At the LDA level, MoReS2Se2 (space group No. 6) (remark: doubtful: it includes the strain energy of another functional's geometry) shows an E_f of -0.62 eV atom⁻¹. According to GAM, CdMg4O6Zn (space group No. 5) has an E_f of -1.78 eV atom⁻¹. At the PBEsol+D3 level, ordered CaZn0.5Cd0.5P (space group No. 10) (remark: doubtful: it includes the strain energy of another functional's geometry) shows an E_f of -0.75 eV atom⁻¹. At the TM level, Br6LiRb2Rh (space group No. 164) (remark: doubtful: it includes the strain energy of another functional's geometry) shows an E_f of -1.42 eV atom⁻¹. At the GGA-PBEsol level, Cs3K3As2 (space group R-3m) shows an E_f of -0.15 eV atom⁻¹. At the GGA-PBEsol level, Ba3Hg2Mg3N3Sr3Zn (space group No. 47) shows an E_f of -0.44 eV atom⁻¹. According to N12, C2MoTaV (space group No. 160) (remark: doubtful: it includes the strain energy of another functional's geometry) has an E_f of -0.43 eV atom⁻¹. According to TM, AuHfPd2 (space group No. 123) (remark: doubtful: it includes the strain energy of another functional's geometry) has an E_f of -0.63 eV atom⁻¹. At the GGA-PBEsol level, NiPdSn8 (space group No. 21) shows an E_f of -0.23 eV atom⁻¹. At the SevenNet-0 (machine-learned potential) level, F6KLiRhTl (space group No. 216) shows an E_f of -2.17 eV atom⁻¹. At the r2SCAN+D3(BJ) level, ordered InP0.25As0.75 (space group No. 166) shows an E_f of -0.15 eV atom⁻¹. At the r²SCAN level, Fe5GeNi6 (space group No. 71) shows an E_f of -0.12 eV atom⁻¹. At the optPBE-vdW level, Co6Ge2Si (space group No. 189) shows an E_f of -0.13 eV atom⁻¹. At the WC level, O4TiV (space group No. 109) (remark: doubtful: it includes the strain energy of another functional's geometry) shows an E_f of -2.94 eV atom⁻¹. At the BEEF-vdW level, ordered Zr2Si0.5Ge0.5AsTe2 (space group No. 121) (remark: doubtful: it includes the strain energy of another functional's geometry) shows an E_f of -0.76 eV atom⁻¹. According to BLYP, triclinic BiO4Ta (remark: doubtful: it includes the strain energy of another functional's geometry) has an E_f of -2.28 eV atom⁻¹. At the PET-OMat-S (machine-learned potential) level, SrCaPt8B2 (space group P6/mmm) shows an E_f of -0.67 eV atom⁻¹. According to r2SCAN+D4, CdZn4S5 (space group Imm2) has an E_f of -0.99 eV atom⁻¹. According to GGA-PBEsol, ordered Tl8Al0.5Ga0.5 (space group No. 12) has an E_f of 0.06 eV atom⁻¹. According to rev-vdW-DF2, Pt7Ag2 (space group P-31m) (remark: doubtful: it includes the strain energy of another functional's geometry) has an E_f of 0.03 eV atom⁻¹. At the r2SCAN+SOC level, In3Ir2RhZr3 (space group No. 189) (remark: doubtful: it includes the strain energy of another functional's geometry) shows an E_f of -0.76 eV atom⁻¹. At the SOGGA level, CuIr2O6 (space group No. 136) (remark: doubtful: it includes the strain energy of another functional's geometry) shows an E_f of -0.75 eV atom⁻¹. According to HSE, F6MnNaRb2 (space group No. 139) has an E_f of -2.90 eV atom⁻¹. Experimentally, GeSe2 (phase not stated) has a formation enthalpy of -90 kJ/mol (298 K). According to GGA-PBEsol, GeSe2 (space group P3121) has an E_f of -0.15 eV atom⁻¹. According to MACE-MPA-0 (machine-learned potential), TaMo2Se6 (space group Cm) (remark: doubtful: it includes the strain energy of another functional's geometry) has an E_f of -0.70 eV atom⁻¹. According to MACE-MPA-0 (machine-learned potential), GaAlO3 (space group R3c) has an E_f of -2.58 eV atom⁻¹. According to r²SCAN, EuSeS (space group Cm) (remark: doubtful: it includes the strain energy of another functional's geometry) has an E_f of -1.56 eV atom⁻¹. According to MACE-MPA-0 (machine-learned potential), Nb2S6V (space group No. 162) (remark: doubtful: it includes the strain energy of another functional's geometry) has an E_f of -0.92 eV atom⁻¹. According to TM, Mg5Y (space group No. 123) (remark: doubtful: it includes the strain energy of another functional's geometry) has an E_f of -0.04 eV atom⁻¹. According to GGA-PBEsol, Cd2HgSeTe2 (space group No. 36) has an E_f of -0.33 eV atom⁻¹. At the GGA-PBEsol level, IrCoCuAl (space group F-43m) shows an E_f of -0.24 eV atom⁻¹. According to vdW-DF3-opt1, AgS2Y (space group No. 156) (remark: doubtful: it includes the strain energy of another functional's geometry) has an E_f of -1.47 eV atom⁻¹.